First-principles data

* LiCu3 (space group I4/mmm), (112) surface: RPBE DFT-RPBE adsorption energy E<sub>ad</sub> of molecularly adsorbed H<sub>2</sub>O -0.40 eV
* Ba<sub>4</sub>Bi<sub>3</sub>(100) (space group I-43d): RPBE DFT-RPBE adsorption energy E<sub>ad</sub> of molecularly adsorbed H<sub>2</sub>O -0.59 eV
* Mo2SbS2 (space group P21/m), (10-1) surface: RPBE DFT-RPBE adsorption energy E<sub>ad</sub> of molecularly adsorbed H<sub>2</sub>O -0.27 eV
* MnFe<sub>6</sub>Ga<sub>6</sub>(010) (space group Immm): RPBE DFT-RPBE adsorption energy E<sub>ad</sub> of molecularly adsorbed H<sub>2</sub>O -0.15 eV
* LaCoGe<sub>2</sub>(131) (space group Cmcm): RPBE DFT-RPBE adsorption energy E<sub>ad</sub> of molecularly adsorbed H<sub>2</sub>O -0.51 eV
* Y<sub>3</sub>Ni(010) (space group Pnma): RPBE DFT-RPBE adsorption energy E<sub>ad</sub> of molecularly adsorbed H<sub>2</sub>O -0.72 eV